Calculated properties

- C12H6N4 (P-1): r²SCAN+rVV10 distance to the next valence band 0.08 eV
- K2Se5 (P2_12_12_1): r²SCAN+rVV10 distance to the next valence band 0.00 eV